| Crystal | Symmetry | expt. | Theory | Result |
|---|---|---|---|---|
| tetragonal ZnCuPd4Ni2 | P4/mmm, no. 123 | - | r²SCAN | E_form -0.2 eV per atom |
| orthorhombic ThBaO3 | Pnma, no. 62 | ThBaO3 (phase not stated): density 7.66 g/cm³ (given as specific gravity) | r²SCAN | density 7.58 g/cm^3; energy relative to competing phases 10 meV per atom; atomisation energy per atom 6.93 eV per atom |